Calculated properties

Calculations on a neutral vacant N site (next to 6 Hf) in Hf4NbC2N3 (C2/m) (30-atom simulation cell) with DFT-r2SCAN yield a density of states within about 0.4 eV of the Fermi energy of 0.279 states/eV per atom.
Calculations on Ga4PSb3 (P-43m) with DFT-r2SCAN yield a ΔEf of -0.3 eV per atom.
With rev-vdW-DF2, we obtain for Cd replacing In in Cu2InGaTe4 (I-42m) (1 of 4 replaced) a theoretical E_gap (HOMO-LUMO) of 0.000 eV.
Calculations on Se replacing Br in EuHBr (P4/nmm) (1 of 8 replaced) with DFT-PBEsol yield a substitutional energy of 0.2 eV.
Calculations on the MoCoP (100) surface (Pnma) (8.6 Å thick layer) with DFT (LDA) (remark: doubtful: it includes the strain energy of another functional's geometry) yield a γ_surf of 3.5 J/m².
With DFT (LDA), we obtain for the (100) surface of AgSbS (Pnma) (18.5 Å film) a theoretical minimum direct band gap of 0.349 eV.
With DFT (LDA), we obtain for the (100) surface of AuAsTe (C2/m) (17.7 Å film) a work function Φ of 4.8 eV.
With r2SCAN-L, we obtain for the MgIr2In (110) surface (Fm-3m) (11.1 Å thick layer) a work function Φ of 4.5 eV.
With HSE12s+SOC, we obtain for the LaYCu2Si2 (11-20) surface (P-3m1) (6.2 Å thick layer) (remark: doubtful: the cells may differ in a second way, such as a distortion that only some of them made, so their differences needn't come from the stated change) a work function Φ of 3.8 eV.
Calculations on a sheet of CdI2-type CaI2 (P-3m1) (2 layers) with HSE12 yield an ionization potential (IP) of 7.6 eV.
With WC, we obtain for FeAu4Zn3 (P4/mmm) a density of states within about 0.4 eV of the Fermi energy of 0.453 states/eV per atom, a near-EF spin polarization of -40.56 % and a maximum spin magnetic moment on a single atom of 2.990 Bohr magnetons.
With GAM, we obtain for Se substituting for O (site 1 of 9) in Zn3BPO7 (Cm) (1 in 28) (remark: doubtful: it includes the strain energy of another functional's geometry) a substitutional energy of 3.7 eV.
With SOGGA11, we obtain for Sb replacing Au in A15 Ta3Au (Pm-3n) (1 of 16 replaced) a density of states within about 0.4 eV of the Fermi energy of 1.059 states/eV per atom.
Calculations on Hf3TiC2S2 (P3m1) with rev-vdW-DF2 yield a density of states within about 0.4 eV of the Fermi energy of 0.242 states/eV per atom.
With r2SCAN+rVV10, we obtain for the KCuSe (11-20) surface (P6_3/mmc) (8.2 Å thick layer) a γ_surf of 0.5 J/m².
With PET-OMat-S (machine-learned potential), we obtain for the TiTa2Te4 (110) surface (C2/m) (10.4 Å thick layer) a γ_surf of 0.6 J/m².